First-principles data

| Formula | Symmetry | Case | Method | Result |
|---|---|---|---|---|
| B19 WIr | - | +3.38% shear strain between [001] and [010] | r2SCAN meta-GGA | mean NN distance 2.721 Å; minimum first-shell coordination distance d$_{min}$ of W 2.721 Å; largest W–ligand distance in the first coordination shell 2.848 Å |
| tetragonal Ga1 N2 Y1 | P-4m2 | on the lattice of ScGaN2 | DFT (PBE) | mean NN distance 2.002 Å; ⟨d$_{NN}$⟩ (Y site, 4-fold coordination) 2.158 Å |
| hexagonal As1 B6 N5 | P-6m2 | on the lattice of B6N5P | r2SCAN+D3(BJ) | mean NN distance 1.527 Å; ⟨d$_{NN}$⟩ (As site, 3-fold coordination) 1.527 Å |
| orthorhombic Mo1 N2 Ta1 | Imm2 | +2.4% uniaxial strain along [010], other dimensions held | DFT (PBEsol) | mean NN distance 2.203 Å; minimum first-shell coordination distance d$_{min}$ of Ta 2.198 Å; largest Ta–ligand distance in the first coordination shell 2.229 Å |